Calculated properties

CsNbP2O8 [C2/m] | HSE06 | calculated max. energy gap near E_F 4.278 eV | calculated ε(lowest unoccupied) − ε(highest occupied) 4.278 eV
Sb4SeTe5 [P2/m], sheet, 1 layer | HSE06+D3(BJ) | calculated band gap E_g 0.91 eV
ordered HfSnS1.5Se2.5 [#156], neutral Se antisite on the Sn site (Se_Sn) (next to 6 Se), 36-atom host supercell, chemical potentials taken from the elemental phases | PET-OMat-S+D3(BJ) (machine-learned potential) | formation energy 1.50 eV
ordered W0.5Mo0.5Se0.5Te1.5 [#31], nanosheet, 2-layer-thick film | LDA (remark: doubtful) | ionisation energy 5.30 eV
RhCu4Zn5 intermetallic [#123], (101) facet, 8.7 Å thick layer | r2SCAN | mean nearest-neighbor separation 2.485 Å | separation of the film's two opposite outermost atomic planes 8.042 Å | minimum nearest-neighbour distance 2.412 Å
IrRhZnSn intermetallic [#216], (110) facet, 4.4 Å thick layer | r2SCAN | surface energy γ 1.45 J m-2
BaLa3 intermetallic [#166], (11-20) facet, 11.2 Å thick layer | r2SCAN | mean nearest-neighbor separation 3.616 Å | separation of the film's two opposite outermost atomic planes 11.49 Å | minimum nearest-neighbour distance 3.376 Å
MnFe3Ni2 intermetallic [#99] | PBEsol | lattice constant a 2.821 Å | unit-cell edge length c 8.538 Å
Sn3S5Se [#157] | LDA | electron effective mass m* 0.31 m_0
Cd2ZnSeTe2 [I-4m2] | optB88-vdW | hole conductivity effective mass (directional harmonic mean) 0.123 m_0 | VRH shear modulus G 14.84 GPa | polycrystalline Young's modulus (Hill) 39.77 GPa | single-crystal elastic constant C11 65.35 GPa | single-crystal elastic constant C12 22.90 GPa
cesium lead selenide (CsPbSe3) [#2] | HSEsol | calculated band gap E_g 1.25 eV
yttrium cobalt nickel germanide (Y2CoNi4Ge3) [#115], As at the Ge position (As_Ge) (5-fold site), sublattice concentration 1/9 | r²SCAN+rVV10 (remark: doubtful) | total spin magnetic moment of the cell 8.05 μB
Y8Ru [P-62m], neutral Y vacancy (13-fold site), 27-atom cell | HSEsol | density of electronic states g(E) within roughly 0.4 eV on either side of the Fermi level 1.056 states/eV per atom
Zr3Zn3N [Fd-3m] | r²SCAN+rVV10 | heat of formation -0.88 eV/atom
RuCo4Ni [Amm2], (010) surface, 7.5 Å film | PBEsol | mean nearest-neighbor separation 2.392 Å | separation of the film's two opposite outermost atomic planes 6.238 Å | minimum nearest-neighbour distance 2.358 Å
ordered ZrI2.5Cl0.5 [#38], Te at the I position (Te_I) (site 2 of 3), x_Te = 20% | PBEsol (remark: doubtful) | total spin magnetic moment of the cell 0.500 μB | maximum site-projected spin moment 0.122 μB
InAlSe2 [Cc] | PBEsol | hole conductivity effective mass (directional harmonic mean) 0.510 m_0 | VRH shear modulus G 14.81 GPa | polycrystalline Young's modulus (Hill) 37.55 GPa | ν_VRH 0.268 | longitudinal sound velocity v_l (polycrystalline) 3.111 km/s
Pt2Al3 intermetallic [#164], (11-20) facet, 4.2 Å thick layer | rMS-RPBEl (remark: doubtful: it includes the strain energy of another functional's geometry) | surface energy γ 1.57 J m-2
lanthanum silver telluride (LaAg8Te6) [#148], (11-20) facet, 7.6 Å thick layer | PBEsol | surface energy γ 0.39 J m-2
manganese rhodium gold antimonide (Mn4Rh3AuSb4) [#215] | BEEF-vdW | volume 20.1 A^3/atom
strontium phosphide (Sr2P) [#166], (10-11) facet, 11.2 Å thick layer | BLYP | work function 2.09 eV
Sr2InNbO6 [P21/c], (010) surface, 11.5 Å film | r2SCAN | E_vac − E_CBM 2.88 eV
scandium gallium aluminum oxide (ScGaAl2O6) [#164], (10-10) facet, 10.9 Å thick layer | vdW-DF2 (remark: doubtful: it includes the strain energy of another functional's geometry) | surface energy γ 1.26 J m-2
Ti3TaC2 [R-3m], neutral Ti vacancy, 24-atom cell, from the pure elements | HSE06 (remark: doubtful: it includes the strain energy of another functional's geometry) | formation energy 4.33 eV
ordered Sn0.25Si0.75Se2 [#5] | MACE-MPA-0 (machine-learned potential) | bulk modulus 19 GPa
vanadium selenide (V2Se3) [#11], (010) facet, 11.4 Å thick layer | r2SCAN | work function 5.04 eV
ordered HfSnS3.5Se0.5 [#6], Bi at the Sn position (Bi_Sn) (next to 4 S and 2 Se), sublattice concentration 1/4 | SOGGA11 (remark: doubtful) | total spin magnetic moment of the cell 0.000 μB | maximum site-projected spin moment 0.000 μB
VRh3 intermetallic [#194], (0001) facet, 8.5 Å thick layer | LDA | work function 5.13 eV
calcium yttrium sulfide (CaYS2) [#123] | PET-OMat-S (machine-learned potential) | heat of formation -2.07 eV/atom
NbMn2S6, As substituting for S (next to 1 Mn and 2 Nb) in a sheet, 1 in 18 | PBEsol | density of electronic states g(E) within roughly 0.4 eV on either side of the Fermi level 0.413 states/eV per atom | spin polarisation near the Fermi level -43.39 % | maximum site-projected spin moment 2.308 μB
Fe4CoNi11 [C2/m], neutral Ni vacancy (site 2 of 5), 48-atom cell, from the pure elements | r2SCAN | formation energy 1.77 eV
NiAg2Cu5 intermetallic [#8] | PBEsol | volume 12.7 A^3/atom